DFT results

At the RPBE on r²SCAN geometries level, dissolved Hf in purple gold (space group Fm-3m) (rich limits from the elemental reference phases or the onset of spontaneous vacancy formation, neglecting secondary compound phases) (remark: the same calculation in r2SCAN missed its lab check) shows an Au-rich equilibrium activation enthalpy of diffusion via V_Al, with its most stable site as the zero of energy of 1.57 eV and an activation energy for Al-vacancy-mediated diffusion at equilibrium under Al-rich conditions, referenced to the most stable site of 2.19 eV.
At the optB86b-vdW on r²SCAN geometries level, dissolved V in niobium trialuminide (space group I4/mmm) (rich limits from the elemental reference phases or the onset of spontaneous vacancy formation, neglecting secondary compound phases) (remark: the same calculation in r2SCAN missed its lab check; this route is in doubt) shows a Nb-rich equilibrium activation enthalpy of diffusion via V_Al, with its most stable site as the zero of energy of 2.59 eV and an activation energy for Al-vacancy-mediated diffusion at equilibrium under Al-rich conditions, referenced to the most stable site of 5.39 eV.